Q: What does DFT (PBEsol) give for diffusion of the interstitial H along the coincidence interface of tetragonal MoSi2(110) with TiN(001) (commensurate 6:12 interface supercell, rotated 1.7°, TiN strained 2.7%/-3.8%) (remark: the same calculation in r2SCAN missed its lab check; an idealized interface)?
A: The defect segregation energy with respect to bulk MoSi₂ (negative = bound) is -0.95 eV.

Task: estimate the DFT (PBEsol) result for diffusion of the pair of substitutional S and a vacancy on Si sites along the (114)[1-10] symmetric tilt grain boundary in C11b MoSi2 (remark: not checked against measurements).
Answer: defect segregation energy with respect to bulk MoSi₂ (negative = bound) -2.57 eV

Task: estimate the DFT (PBEsol) result for diffusion of the interstitial N along the coincidence interface of tetragonal MoSi2(110) with Ti(0001) (domain matching at 4:9 surface unit cells, 0.1° twist, Ti carrying strains of 2.8% and 2.5%) (remark: the same calculation in r2SCAN missed its lab check; an idealized interface; the defect probably lies lower away from the interface).
Answer: defect segregation energy with respect to bulk MoSi₂ (negative = bound) -5.45 eV